r2SCAN+rVV10 run on antipolar Pbca phase of ZrO2 with uncompensated oxygen vacancies at 1.56% of the oxygen sites, epitaxially constrained to the polar phase's +2% biaxially strained (111) plane, in its own most stable orientation, Zr32O63 cell finished: mean Zr charge state from Bader partitioning, positive for electron loss = 2.65 e, mean O charge state from Bader partitioning, positive for electron loss = -1.35 e